DFT results

With r²SCAN+rVV10, we obtain for MoAlO$_{4}$ (space group Cmmm, #65) (lattice parameters set to MoInO$_{4}$ values) a largest local spin magnetic moment μ$_{spin}$ of 0.949 μB. With rVV10+U+SOC, we obtain for ilmenite NiTiO3 (space group R-3) (-1% uniaxial strain along [0001]) (remark: not the ground state) a largest local spin magnetic moment μ$_{spin}$ of 1.764 μB and a max. abs. orbital moment on a single atom of 0.144 μB. As measured, unstrained NiTiO3 (trigonal, R-3) has an ordered moment of 2.2 μB (for Ni, 4.2 K). With PBEsol, we obtain for CaCoPtO$_{6}$ (space group P312, #149) (remark: doubtful: two programs disagree under PBEsol) a largest local spin magnetic moment μ$_{spin}$ of 1.000 μB. Calculations on FrMnBr$_{2}$Cl (space group Cmcm, #63) with r²SCAN+rVV10 (remark: not the ground state) yield a largest local spin magnetic moment μ$_{spin}$ of 4.535 μB and an energy of mixing ΔE$_{mix}$ (reference states: FrMnCl$_{3}$ and FrMnBr$_{3}$, both in space group P63/mmc) of 3.076 meV atom⁻¹. With B1WC, we obtain for GdScO3 (space group Pnma) (+2% uniaxial strain along [100]) a largest local spin magnetic moment μ$_{spin}$ of 6.834 μB. With HISS, we obtain for Cs3CuF6 (space group P-1) (at 2 GPa) a largest local spin magnetic moment μ$_{spin}$ of 1.355 μB. Calculations on NiPtO3 (space group R-3) with vdW-DF2 yield a largest local spin magnetic moment μ$_{spin}$ of 1.467 μB. Calculations on Mg3FeO4 (space group Pm-3m) with mBEEF (remark: not the ground state) yield a largest local spin magnetic moment μ$_{spin}$ of 3.528 μB. With HSE06, we obtain for Fr$_{2}$MoAgBr$_{6}$ (space group Fm$\bar{3}$m, #225) a largest local spin magnetic moment μ$_{spin}$ of 2.452 μB. With r²SCAN+rVV10, we obtain for RuAlCl$_{6}$ (space group R$\bar{3}$m, #166) (ε_[0001] = +2%, uniaxial) (remark: not the ground state) a largest local spin magnetic moment μ$_{spin}$ of 0.765 μB, an E$_{strain}$ of 2.646 meV atom⁻¹ and a σ$_{uniaxial}$ (tensile > 0) of 1.418 GPa. Calculations on RbCeS$_{2}$ (space group R$\bar{3}$m, #166) (ε_[1$\bar{1}$00] = +1.2%, uniaxial) with HSE06 yield a largest local spin magnetic moment μ$_{spin}$ of 0.985 μB, an E$_{strain}$ of 0.780 meV atom⁻¹ and a σ$_{uniaxial}$ (tensile > 0) of 0.806 GPa. With LDA, we obtain for O (space group P4$_{2}$/mnm, #136) a largest local spin magnetic moment μ$_{spin}$ of 0.577 μB. Calculations on Ba$_{2}$CuNiO$_{4}$ (space group C2/m, #12) with r²SCAN+rVV10 yield a largest local spin magnetic moment μ$_{spin}$ of 0.564 μB. With PBEsol+U, we obtain for LaMoO$_{4}$ (space group C2/c, #15) a largest local spin magnetic moment μ$_{spin}$ of 0.869 μB. Calculations on MnTa$_{2}$O$_{6}$ (space group C2/m, #12) (lattice parameters set to MnV$_{2}$O$_{6}$ values) with r2SCAN yield a largest local spin magnetic moment μ$_{spin}$ of 4.223 μB. Calculations on Cs2MoF5 (space group P4/mmm) (-1.5% biaxial strain in the (001) plane) with HSE06 (remark: not the ground state) yield a largest local spin magnetic moment μ$_{spin}$ of 1.957 μB, an E$_{strain}$ of 1.188 meV atom⁻¹ and a direction-averaged in-plane stress σ$_{ip}$ (positive for tension) of -0.559 GPa.